First-principles data

Within ωB97X-D3(BJ), the reactant complex of the gas-phase ligand exchange NiCp(NO) + AlCl3 → NiCl(NO) + AlCpCl2 (spin singlet) (remark: spin-contaminated) is found to have a scissile Ni–C bond distance of 2.04 Å, a MBO(Ni–C) for the bond broken during the reaction of 2.02, a scissile Al–Cl bond distance of 2.20 Å, a MBO(Al–Cl) for the bond broken during the reaction of 0.85, a Ni-Cl bond distance (bond that forms during the reaction) of 2.31 Å and a MBO(Ni–Cl) for the bond formed during the reaction of 0.51.